DFT results

## Al1 Ca1 Ga1 Te4 in P4/nbm, #125
PET-OMat-S+D3(BJ) (machine-learned potential) results
elastic constant C44: 19.97 GPa
Poisson's ratio (Hill average): 0.264
longitudinal speed of sound in a polycrystal: 3.231 km/s
transverse speed of sound in a polycrystal: 1.830 km/s
elastic Debye temperature: 194.8 K

## Ag1 Co2 Ru1 in P3m1, #156
PET-OMat-S (machine-learned potential) results
elastic constant C44: 49.16 GPa
Poisson's ratio (Hill average): 0.319
longitudinal speed of sound in a polycrystal: 5.078 km/s
transverse speed of sound in a polycrystal: 2.620 km/s
elastic Debye temperature: 367.3 K